Calculated properties

When a boron interstitial defect (B_{i}) in Fe2Co3 (I4/mmm) is calculated with DFT (r2SCAN), the binding energy for single-B insertion is -1.75 eV, the effective volume of one added boron atom is 8.5 Å³ and the difference in total cell magnetic moment (with minus without one interstitial B atom) is -1.11 Bohr magnetons.
When a boron interstitial defect (B_{i}) in Zr2Ti2GaC3 (P63/mmc) is calculated with DFT (r2SCAN), the binding energy for single-B insertion is -0.31 eV, the effective volume of one added boron atom is -2.3 Å³ and the difference in total cell magnetic moment (with minus without one interstitial B atom) is 0.00 Bohr magnetons.
When a boron interstitial defect (B_{i}) in dihafnium selenide (P63/mmc) is calculated with DFT (r2SCAN), the binding energy for single-B insertion is 1.03 eV, the effective volume of one added boron atom is 8.1 Å³ and the difference in total cell magnetic moment (with minus without one interstitial B atom) is 0.00 Bohr magnetons.
We ran DFT (r2SCAN) on a boron interstitial defect (B_{i}) in D03 TaW3 and found that its binding energy for single-B insertion is -1.55 eV, its effective volume of one added boron atom is 10.0 Å³ and its difference in total cell magnetic moment (with minus without one interstitial B atom) is 0.00 Bohr magnetons.
We ran DFT (r2SCAN) on a boron interstitial defect (B_{i}) in Ti2InN MAX phase and found that its binding energy for single-B insertion is -2.48 eV, its effective volume of one added boron atom is 10.1 Å³ and its difference in total cell magnetic moment (with minus without one interstitial B atom) is 1.23 Bohr magnetons.
We ran DFT (r2SCAN) on a boron interstitial defect (B_{i}) in alpha-MgPd3 and found that its binding energy for single-B insertion is 1.58 eV, its effective volume of one added boron atom is 9.7 Å³ and its difference in total cell magnetic moment (with minus without one interstitial B atom) is 0.00 Bohr magnetons.
We ran DFT (r2SCAN) on a boron interstitial defect (B_{i}) in MgIn2GeN4 (I-42m) (remark: may include the filling of a band, with the framework broken) and found that its binding energy for single-B insertion is -2.70 eV.
When interstitial B in Hf4CN (I41md) is calculated with DFT (r2SCAN), the binding energy for single-B insertion is 0.27 eV, the effective volume of one added boron atom is 3.4 Å³ and the difference in total cell magnetic moment (with minus without one interstitial B atom) is 0.00 Bohr magnetons.
When interstitial B in Ba2Pd5Au12 (R-3m) is calculated with DFT (r2SCAN), the binding energy for single-B insertion is -0.39 eV, the effective volume of one added boron atom is 11.8 Å³ and the difference in total cell magnetic moment (with minus without one interstitial B atom) is 0.00 Bohr magnetons.
We ran DFT (r2SCAN) on interstitial B in HfTi2N4 (Cmcm) and found that its binding energy for single-B insertion is 2.46 eV, its effective volume of one added boron atom is 2.6 Å³ and its difference in total cell magnetic moment (with minus without one interstitial B atom) is 0.00 Bohr magnetons.
We ran DFT (r2SCAN) on interstitial B in Sc3TiN4 (Cmmm) and found that its binding energy for single-B insertion is -3.36 eV, its effective volume of one added boron atom is 9.6 Å³ and its difference in total cell magnetic moment (with minus without one interstitial B atom) is 0.00 Bohr magnetons.
We ran DFT (r2SCAN) on a boron interstitial defect (B_{i}) in ScTi2N (Cmmm) and found that its binding energy for single-B insertion is -0.33 eV, its effective volume of one added boron atom is 8.8 Å³ and its difference in total cell magnetic moment (with minus without one interstitial B atom) is 0.00 Bohr magnetons.
When a boron interstitial defect (B_{i}) in Sr3Mg4Si4 (Immm) is calculated with DFT (r2SCAN) (remark: with the framework broken), the binding energy for single-B insertion is -1.21 eV.
When a boron interstitial defect (B_{i}) in Ba2Ru7O18 (P-1) is calculated with r²SCAN+U, the binding energy for single-B insertion is 4.14 eV, the effective volume of one added boron atom is 8.7 Å³ and the difference in total cell magnetic moment (with minus without one interstitial B atom) is 3 Bohr magnetons.
When a boron interstitial defect (B_{i}) in Fe2Pd (Fd-3m) is calculated with DFT (r2SCAN), the binding energy for single-B insertion is -1.09 eV, the effective volume of one added boron atom is 9.7 Å³ and the difference in total cell magnetic moment (with minus without one interstitial B atom) is -1.53 Bohr magnetons.
When a boron interstitial defect (B_{i}) in FeSi-type cobalt monosilicide is calculated with DFT (r2SCAN), the binding energy for single-B insertion is -3.08 eV, the effective volume of one added boron atom is 8.3 Å³ and the difference in total cell magnetic moment (with minus without one interstitial B atom) is 0.00 Bohr magnetons.